Ni2Cu2Zn7 [Imm2]
functional: r²SCAN
unscreened Drude plasma energy: 6.31 eV
minimum Drude plasma frequency over polarization directions: 5.34 eV
lowest-energy plasmon: 13.27 eV
LSPR quality factor −ε′/ε″ (λ = 633 nm): 0.68
solar absorptance α_s (opaque): 30 %
VLT (10 nm film): 26 %